{"compound": "single Ti atom adsorbed at the B step edge (triangular microfacet) of Cu(111)", "method": "transition-state theory on PBEsol with r²SCAN+rVV10's prefactor", "remark": "the same calculation in r2SCAN+rVV10 missed its lab check on barriers; the prefactor is assumed, and may be tenfold off; only a scale, as the barrier is under 3 kT", "rate per path of descending the step by exchange (100 °C) [s⁻¹]": 1.5e+11, "rate per path of descending the step by exchange (250 °C) [s⁻¹]": 3e+11, "rate per path of descending the step by exchange (400 °C) [s⁻¹]": 4.5e+11}
{"compound": "a single Mg adatom at a close-packed step of V(110)", "method": "transition-state theory on RPBE with PBEsol's prefactor", "remark": "the same calculation in r2SCAN+rVV10 missed its lab check on barriers; the prefactor is assumed, and may be tenfold off", "rate per path of descending the step by exchange (25 °C) [s⁻¹]": 0.11, "rate per path of descending the step by exchange (100 °C) [s⁻¹]": 47, "rate per path of descending the step by exchange (250 °C) [s⁻¹]": 49000, "rate per path of descending the step by exchange (400 °C) [s⁻¹]": 2.3e+06}